Calculated properties

With r²SCAN+D3(BJ)-ATM, we obtain for the (10-10) surface of TaWN (P31m) (18.0 Å film) a work function of 4.26 eV.
Calculations on the (001) surface of GaAlP2 (P2/m) (19.4 Å film) with r²SCAN+D3(BJ)-ATM yield a surface energy of 0.51 J/m2.
With HSE06, we obtain for a Zr dopant on a Ta site in TaIr4Al5 (P4/mmm) (1 in 4) a density of states within about 0.4 eV of the Fermi level of 0.169 states/eV per atom.
With r2SCAN, we obtain for the (010) surface of BaRu2Ge2 (Fddd) (7.9 Å film) a density of states within about 0.2 eV of the Fermi level of 0.682 states/eV per atom.
With HSE06, we obtain for the (110) surface of La2AuP2O (C2/m) (8.0 Å film) an electron affinity of 2.37 eV.
Calculations on the (010) surface of Ga3AlP3As (Pmm2) (9.7 Å film) with r2SCAN yield a surface energy of 0.89 J/m2.
Calculations on the (100) surface of LaAuAl (Imm2) (6.9 Å film) with r2SCAN yield a surface energy of 1.22 J/m2.
Calculations on a Ge dopant on a Ga site (5-fold site) in Ca2CuGa3Al4 (C222) (1 in 9) with PET-MAD-S 1.6 (machine-learned potential) yield a substitution energy of 0.13 eV.
Calculations on a Cr dopant on a Mo site in gamma-MoC (P-6m2) (1 in 18) with r2SCAN yield a lattice constant a of 2.901 Å, a lattice constant c of 2.807 Å, a mean distance from the doped site to its 6 nearest neighbours of 2.147 Å and a change in volume per atom of -0.994 %.
Calculations on Ta4MoWCo10 (Fmmm) with PET-OMat-S (machine-learned potential) yield a shear modulus (Hill average) of 92.04 GPa, a Young's modulus (Hill average) of 243.0 GPa, a highest zone-centre vibration of the computed cell of 254.2 cm⁻¹, an energy of mixing from Ta2WCo5 and Ta2MoCo5 in the Pmmm structure of -1.246 meV/atom, a Poisson's ratio (Hill average) of 0.320 and a longitudinal speed of sound in a polycrystal of 5.204 km/s.
Calculations on Ca3Pd2In3Ge (P-62m) with SevenNet-0 (machine-learned potential) yield a shear modulus (Hill average) of 14.43 GPa, a Young's modulus (Hill average) of 39.85 GPa, an elastic constant C11 of 84.49 GPa, an elastic constant C12 of 48.73 GPa, an elastic constant C13 of 50.03 GPa and an elastic constant C33 of 53.89 GPa.
With r2SCAN, we obtain for an Al dopant on an In site (site 4 of 4) in In6P5As (Pmm2) (1 in 12) a substitution energy of -0.61 eV.
With HSE12, we obtain for a (010) surface slab of Au6Ag5Sn (about 9 Å thick ({11-20} on the underlying hexagonal axes), with Cu for the outermost Ag) a density of states within about 0.2 eV of the Fermi level of 0.213 states/eV per atom.
Calculations on a Hf dopant on a Sc site in La3Sc2Ge3 (P63/mcm) (1 in 8) with r2SCAN yield a substitution energy of 0.82 eV.
Calculations on a neutral Sn-site vacancy in Ti6GaSn2 (P31m) (27-atom cell, from the pure elements) with HSE06 (remark: doubtful: it includes the strain energy of another functional's geometry) yield a defect formation energy of 4.02 eV.
Calculations on the (11-20) surface of SrZn3 (R-3m) (6.5 Å film) with OFR2 (remark: doubtful: it includes the strain energy of another functional's geometry) yield a surface energy of 0.86 J/m2.
Calculations on the (11-20) surface of HfTi2C2 (R-3m) (7.9 Å film) with r2SCAN yield a density of states within about 0.2 eV of the Fermi level of 0.607 states/eV per atom.
Calculations on a neutral Ni vacancy (next to 3 As and 2 O) in NiAsO2 (P1) (32-atom cell) with PBEsol (remark: not the ground state; doubtful: the moment doesn't fit the electron count, so bands are partly filled on this k-mesh) yield a density of states within about 0.4 eV of the Fermi level of 0.386 states/eV per atom, a spin polarisation near the Fermi level of -19.87 %, a net spin moment of the cell of 3.87 μB and a largest spin moment on one atom of 1.111 μB.
With HSE06, we obtain for FrRb4H5 (Immm) a theoretical band gap of 3.52 eV.
With GW (G₀W₀@r²SCAN), we obtain for a Bi dopant on a Ge site in CaB2GeO6 (R-3) (1 in 4) a theoretical widest gap near the Fermi level of 3.422 eV and a theoretical gap between filled and empty levels of 2.010 eV.
With PBEsol, we obtain for Sr2GeNAs (P21/m) (remark: doubtful: the gap is so narrow that the bands may be crossed or inverted) a theoretical band gap of 0.07 eV.
Calculations on RhCo4Ga5 (P4/mmm) with r2SCAN yield a lattice constant a of 2.902 Å and a lattice constant c of 14.28 Å.
With r²SCAN+SOC, we obtain for the (101) surface of AuGaSe2 (P42/m) (17.6 Å film) (remark: doubtful: it includes the strain energy of another functional's geometry) a surface energy of 0.26 J/m2.
Calculations on Hf3AlN (Cmcm) with r²SCAN+D3(BJ)-ATM yield a density of states within about 0.4 eV of the Fermi level of 0.457 states/eV per atom.